{"formula": "AuCu3Pd2", "sg": "P4/mmm", "xc": "r2SCAN meta-GGA", "highest-frequency Au NQR line [MHz]": 54.4}
{"formula": "Ir3RuCo", "sg": "C2/m", "xc": "r2SCAN meta-GGA", "highest-frequency Ru NQR line [MHz]": 2.63}
{"formula": "RuY6Sb2", "sg": "P-62m", "xc": "r²SCAN+rVV10", "highest-frequency Sb NQR line [MHz]": 9.95}
{"formula": "GaPt9Y3B2", "sg": "P-3m1", "xc": "r2SCAN meta-GGA", "highest-frequency B NQR line [MHz]": 0.104}